* Sc-Fe-Pt compound Sc2FePt in P4/mmm, (110) facet, 4.5 Å thick film: mBEEF E_vac − E_F 3.21 eV
* BaCaAs2 in P-6m2, (11-20) surface, 14.2 Å film: TASK E_vac − E_VBM 2.33 eV
* Hf3Te2 in I4/mmm, sheet, 2 layers: r2SCAN+D3(BJ) cleavage energy E_cl 0.57 J/m2
* Ga4AlN2As3 in R3m, (11-20) facet, 7.3 Å thick film: DFT (r2SCAN) (remark: doubtful: it includes the strain energy of another functional's geometry) γ_surf 0.17 J/m2